Simulation summary

r2SCAN gives the (100) face of Ti3Ta [Imm2] (7.0 Å slab) a mean distance to the nearest neighbour of 2.729 Å, a distance between the film's outermost nuclei of 5.513 Å and a shortest distance between two atoms of 2.566 Å.

PBEsol gives the (100) face of Ba2Mg6In [C2/m] (5.3 Å slab) a surface energy of 0.5 J/m2.

LDA predicts that Hf2Se3 [R-3] has a density of states within about 0.4 eV of the Fermi level of 0.427 states/eV per atom.

LDA predicts that Cu3NiTe4 [P-43m] (remark: doubtful: it includes the strain energy of another functional's geometry) has a formation energy of 0.0 eV/atom.

TASK gives the (001) face of LaSeO3F [P21/m] (6.7 Å slab) an ionization energy of 5.9 eV.

mBJ predicts that Ir substituting for Si in Si2CN4 [Aea2] (1 in 8) has a net spin moment of the cell of 1 μB and a largest spin moment on one atom of 0.555 μB.

PBE0-1/3 predicts that barium on the yttrium site in YVO4 [I41/amd] (1 out of 6) has a calculated widest gap near the Fermi level of 4.083 eV, a calculated gap between filled and empty levels of 0.000 eV, a net spin moment of the cell of 1 μB and a largest spin moment on one atom of 0.163 μB. Experimentally, undoped YVO4 (I41/amd) has a band gap of 3.8 eV.

HSEsol gives the (10-10) face of Zr2Si [P-62m] (12.7 Å slab) a work function of 3.6 eV.